Computed values

* bixbyite In2O3 (space group Ia-3), Si_In-Zn_In pair, charge +1, spin 1/2, on the In site with 6 O at a mean 2.19 Å and the In site with 6 O at a mean 2.19 Å, about C1 symmetry, nucleus: In with 6 O at 2.10 to 2.29 Å, 2.2 Å from the atom with the most spin: HSE06 (remark: a lower, rearranged state exists) quadrupole coupling eQVzz/h of ¹¹⁵In 137 MHz, field-gradient asymmetry η 0.64, net spin on the atom (in its Voronoi cell) -0.003 electrons, net s spin on the atom (in its PAW sphere) -0.003 electrons, net p spin on the atom (in its PAW sphere) -0.003 electrons, net d spin on the atom (in its PAW sphere) 0.001 electrons